Computed values

Crystal & Space group & System & Functional & Remark & Result \\
\hline
GeNi$_2$Si & #11 & (010) surface plane, 10.1-Å-thick slab & LDA & - & electronic DOS in a window of about ±0.2 eV centered on the Fermi energy 0.365 states/eV per atom \\
CoCuNi & #107 & - & PBEsol & - & electronic DOS in a window of about ±0.2 eV centered on the Fermi energy 0.907 states/eV per atom; avg. Fermi velocity v$_F$ 3.111 10⁵ m/s; near-E$_F$ spin polarization -64.54 %; largest on-site spin moment 1.680 μ_B \\
MoN$_2$W & #44 & (100) surface plane, 7.2-Å-thick slab & r²SCAN & - & electronic DOS in a window of about ±0.2 eV centered on the Fermi energy 0.570 states/eV per atom \\
CoMoTi & #46 & - & LDA & - & electronic DOS in a window of about ±0.2 eV centered on the Fermi energy 1.041 states/eV per atom \\
C$_3$Ta$_2$Ti & #71 & (001) surface plane, 4.7-Å-thick slab & PBE & - & electronic DOS in a window of about ±0.2 eV centered on the Fermi energy 0.698 states/eV per atom \\
AsGa$_3$PSb & #156 & - & PBE+D3(BJ) & - & electronic DOS in a window of about ±0.2 eV centered on the Fermi energy 0.025 states/eV per atom \\
delta-H$_2$Ti & #225 & (111) surface plane, 5.1-Å-thick slab & PBEsol & - & electronic DOS in a window of about ±0.2 eV centered on the Fermi energy 0.703 states/eV per atom \\
FeMn & #123 & (101) surface plane, 15.8-Å-thick slab & PBEsol & doubtful & electronic DOS in a window of about ±0.2 eV centered on the Fermi energy 1.390 states/eV per atom \\